Simulation summary

W on a grain-boundary Sc site in L12 Al3Sc (Σ11 symmetric tilt, plane (113), axis [1-10]) (areal solute density 1/1.11 nm⁻²) was studied in RPBE (remark: not checked against measurements), where its min E_seg vs. substitutional solute in bulk Al3Sc (E_seg < 0: segregation favored) equals -0.80 eV.
Co substituting for Al at the coincidence interface of Al3Sc(111) with Ti(0001) (one solute atom per 0.87 nm², matched at 1:4 surface cells, rotated by 0°, Ti strained by -1.6% and -1.6%) was studied in PBEsol (remark: not checked against measurements; an idealized interface, with no sites tried inside the Ti), where its min E_seg vs. substitutional solute in bulk Al3Sc (E_seg < 0: segregation favored) equals 0.28 eV.
substitutional Co on Sc sites at the Al3Sc(111)/TiN(111) interface (N-terminated TiN) (area per solute 0.87 nm², supercell with 1:4 surface cells, rotation angle 0°, in-plane strains in TiN of -3.4% and -3.4%) was studied in RPBE (remark: not checked against measurements; an idealized interface, with no sites tried inside the TiN; the solute relaxes over 1 Å off that site), where its min E_seg vs. substitutional solute in bulk Al3Sc (E_seg < 0: segregation favored) equals -0.69 eV.
Si substituting for Sc at the coincidence interface of Al3Sc(111) with Si-terminated 3C-SiC(111) (area per solute 1.16 nm², supercell with 4:13 surface cells, rotation angle 13.9°, in-plane strains in SiC of 4.1% and 4.1%) was studied in RPBE (remark: not checked against measurements; an idealized interface, with no sites tried inside the SiC), where its min E_seg vs. substitutional solute in bulk Al3Sc (E_seg < 0: segregation favored) equals -1.51 eV.
W substituting for Al at the coincidence interface of Al3Sc(111) with Ta-terminated WC-type TaN(0001) (substituting for Al 3.6 Å from the interface plane, one solute atom per 0.87 nm², matched at 1:4 surface cells, rotated by 0°, TaN strained by -1.6% and -1.6%) was studied in r2SCAN (remark: not checked against measurements; an idealized interface, with no sites tried inside the TaN), where its E_seg relative to a substitutional site in bulk Al3Sc (negative if bound) equals 0.52 eV.